Computed values

a-InGaZnO4 (low density, 4.75 g/cc), Ga atom (bonded to 4 O; 3.69 Å from the defect) at an O vacancy holding two H (charge 0; as two H on metals; the missing O was bonded to 2 In and 1 Zn; nearest metals In at 2.1 Å, In at 2.5 Å, Zn at 2.5 Å, Zn at 2.6 Å and Zn at 3.7 Å) by HSE06 on r2SCAN geometries (remark: such values missed their lab check; a learned potential made the glass) → ⁷¹Ga NMR quadrupolar coupling parameter C_Q 10.4 MHz
amorphous InGaZnO_x (In/Ga/Zn molar ratio 1/3/6), Ga atom (bonded to 4 O; 3.89 Å from the defect) at interstitial H (charge -1; as H on metal; nearest metals Zn at 1.6 Å, Zn at 1.7 Å, Ga at 2.3 Å, Zn at 2.9 Å and Zn at 3.0 Å) by DFT (r2SCAN) (remark: such values missed their lab check; a learned potential made the glass; usually not the lowest form at this charge; the sign means little, as η is near 1) → ⁷¹Ga NMR quadrupolar coupling parameter C_Q -22.1 MHz, EFG asymmetry parameter η 0.92